DFT results

formula, symmetry, case, functional, remark, result
Si, -, "substitutional oxygen, μ_tot(q = +1) = 1 μB, μ_tot(q = 0) = 0 μB", DD-r2SCAN, it has rearranged away from the named sites; a lower electronic state was found; such values missed their lab check, "effective phonon energy (charge +1, along the +1/0 configuration coordinate) 16 meV; relaxation energy (charge 0, from the geometry of charge +1) 0.30 eV; Huang Rhys factor (charge 0, from the geometry of charge +1) 25; effective phonon energy (charge 0, along the +1/0 configuration coordinate) 12 meV; emission width at 0 K (electron capture at charge +1) 0.10 eV"
InP, -, "sodium-on-indium substitution, μ_tot(q = -1) = 1 μB, μ_tot(q = -2) = 0 μB", HISS, such values missed their lab check, "effective phonon energy (charge -1, along the -1/-2 configuration coordinate) 14 meV; relaxation energy (charge -2, from the geometry of charge -1) 0.39 eV; Huang Rhys factor (charge -2, from the geometry of charge -1) 25; effective phonon energy (charge -2, along the -1/-2 configuration coordinate) 14 meV; emission width at 0 K (electron capture at charge -1) 0.18 eV"
anatase O2Ti, I4_1/amd, "tin-on-titanium substitution, μ_tot(q = +1) = 1 μB, μ_tot(q = 0) = 0 μB", HSE06 hybrid DFT, such values missed their lab check, "effective phonon energy (charge +1, along the +1/0 configuration coordinate) 38 meV; relaxation energy (charge 0, from the geometry of charge +1) 1.33 eV; Huang Rhys factor (charge 0, from the geometry of charge +1) 28; effective phonon energy (charge 0, along the +1/0 configuration coordinate) 42 meV; emission width at 0 K (electron capture at charge +1) 0.61 eV"
HfO2, Pca21, "In on Hf's site, net spin 2 μB at charge +1 and 1 μB at charge 0", DD-r2SCAN, the same atoms are lower as another defect; such values missed their lab check, "effective phonon energy (charge +1, along the +1/0 configuration coordinate) 27 meV; relaxation energy (charge 0, from the geometry of charge +1) 1.38 eV; Huang Rhys factor (charge 0, from the geometry of charge +1) 41; effective phonon energy (charge 0, along the +1/0 configuration coordinate) 29 meV; emission width at 0 K (electron capture at charge +1) 0.55 eV"
tetragonal O3SrTi, I4/mcm, "missing titanium atom, μ_tot(q = -3) = 1 μB, μ_tot(q = -4) = 0 μB", HISS, one charge is never the lowest (negative U); depends on the cell's size; may include a distortion of the host itself; such values missed their lab check, "effective phonon energy (charge -3, along the -3/-4 configuration coordinate) 32 meV; relaxation energy (charge -4, from the geometry of charge -3) 1.90 eV; Huang Rhys factor (charge -4, from the geometry of charge -3) 50; effective phonon energy (charge -4, along the -3/-4 configuration coordinate) 34 meV; emission width at 0 K (electron capture at charge -3) 0.65 eV"
β-N4Si3, -, "complex formed by a hydrogen interstitial defect and a magnesium-on-silicon substitution, spin magnetic moments of 1 and 0 μB in charge states 0 and -1, respectively, metastable in charge state -1", HSE06 hybrid DFT, such values missed their lab check, "effective phonon energy (charge 0, along the 0/-1 configuration coordinate) 66 meV; relaxation energy (charge -1, from the geometry of charge 0) 0.89 eV; Huang Rhys factor (charge -1, from the geometry of charge 0) 11; effective phonon energy (charge -1, along the 0/-1 configuration coordinate) 76 meV; emission width at 0 K (electron capture at charge 0) 0.66 eV"
SeZn, -, "missing selenium atom, μ_tot(q = +1) = 1 μB, μ_tot(q = 0) = 0 μB", r2SCAN meta-GGA, one charge is never the lowest (negative U); one vibration describes it poorly; such values missed their lab check, "effective phonon energy (charge +1, along the +1/0 configuration coordinate) 8 meV; Huang Rhys factor (charge 0, from the geometry of charge +1) 95; effective phonon energy (charge 0, along the +1/0 configuration coordinate) 13 meV"
wurtzite ZnO, P63mc, "N on O's site next to interstitial H, net spin 1 μB at charge +1 and 0 μB at charge 0, in a metastable form at charge 0", r2SCAN meta-GGA, one charge would lose its carrier to a band; such values missed their lab check, "effective phonon energy (charge +1, along the +1/0 configuration coordinate) 19 meV; relaxation energy (charge 0, from the geometry of charge +1) 0.30 eV; Huang Rhys factor (charge 0, from the geometry of charge +1) 6.6; effective phonon energy (charge 0, along the +1/0 configuration coordinate) 25 meV; emission width at 0 K (electron capture at charge +1) 0.31 eV"
AsGa, -, "complex formed by a hydrogen interstitial defect and an oxygen-on-arsenic substitution, spin magnetic moments of 1 and 0 μB in charge states +1 and 0, respectively, metastable in charge state 0", HSE06 hybrid DFT, one charge is never the lowest (negative U); it has rearranged away from the named sites; one vibration describes it poorly; such values missed their lab check, "effective phonon energy (charge +1, along the +1/0 configuration coordinate) 13 meV; Huang Rhys factor (charge 0, from the geometry of charge +1) 44; effective phonon energy (charge 0, along the +1/0 configuration coordinate) 14 meV; emission width at 0 K (electron capture at charge +1) 0.10 eV"
Ge, -, "complex formed by substitutional carbon and substitutional carbon, μ_tot(q = 0) = 0 μB, μ_tot(q = -1) = 1 μB", DD-r2SCAN, the pair isn't bound at some charges; one vibration describes it poorly; such values missed their lab check, "effective phonon energy (charge 0, along the 0/-1 configuration coordinate) 51 meV; effective phonon energy (charge -1, along the 0/-1 configuration coordinate) 14 meV"
sapphire (Al2O3), -, "complex formed by a missing oxygen atom and a lanthanum-on-aluminum substitution, μ_tot(q = +3) = 1 μB, μ_tot(q = +2) = 0 μB", r2SCAN meta-GGA, one charge would lose its carrier to a band; such values missed their lab check, "effective phonon energy (charge +3, along the +3/+2 configuration coordinate) 48 meV; relaxation energy (charge +2, from the geometry of charge +3) 1.26 eV; Huang Rhys factor (charge +2, from the geometry of charge +3) 17; effective phonon energy (charge +2, along the +3/+2 configuration coordinate) 63 meV; emission width at 0 K (electron capture at charge +3) 0.78 eV"
m-O2Zr, -, "nitrogen-on-oxygen substitution, 3-coordinate O site, mean O–Zr bond length 2.09 Å, spin-only moments 1 μB (charge +4) and 0 μB (charge +3), charge +4 in a higher-lying local minimum", r2SCAN meta-GGA, it has rearranged away from the named sites; one charge is never the lowest (negative U); the spin is unsure; such values missed their lab check, "effective phonon energy (charge +4, along the +4/+3 configuration coordinate) 44 meV; relaxation energy (charge +3, from the geometry of charge +4) 1.20 eV; Huang Rhys factor (charge +3, from the geometry of charge +4) 25; effective phonon energy (charge +3, along the +4/+3 configuration coordinate) 42 meV; emission width at 0 K (electron capture at charge +4) 0.58 eV"
3C-CSi, -, "antisite silicon on the carbon sublattice, μ_tot(q = +1) = 1 μB, μ_tot(q = 0) = 0 μB", r2SCAN meta-GGA, such values missed their lab check, "effective phonon energy (charge +1, along the +1/0 configuration coordinate) 53 meV; relaxation energy (charge 0, from the geometry of charge +1) 0.25 eV; Huang Rhys factor (charge 0, from the geometry of charge +1) 3.2; effective phonon energy (charge 0, along the +1/0 configuration coordinate) 67 meV; emission width at 0 K (electron capture at charge +1) 0.36 eV"
α-quartz SiO2, P3221, "interstitial F, net spin 0 μB at charge +1 and 1 μB at charge 0, in a metastable form at charge +1", r2SCAN meta-GGA, the same atoms are lower as another defect; one vibration describes it poorly; one charge would lose its carrier to a band; such values missed their lab check, "effective phonon energy (charge +1, along the +1/0 configuration coordinate) 29 meV; Huang Rhys factor (charge 0, from the geometry of charge +1) 170; effective phonon energy (charge 0, along the +1/0 configuration coordinate) 29 meV; emission width at 0 K (electron capture at charge +1) 0.91 eV"
AlAs, -, "missing arsenic atom, μ_tot(q = +2) = 1 μB, μ_tot(q = +1) = 0 μB", HSE06 hybrid DFT, one charge is never the lowest (negative U); such values missed their lab check, "effective phonon energy (charge +2, along the +2/+1 configuration coordinate) 16 meV; relaxation energy (charge +1, from the geometry of charge +2) 0.67 eV; Huang Rhys factor (charge +1, from the geometry of charge +2) 37; effective phonon energy (charge +1, along the +2/+1 configuration coordinate) 18 meV; emission width at 0 K (electron capture at charge +2) 0.23 eV"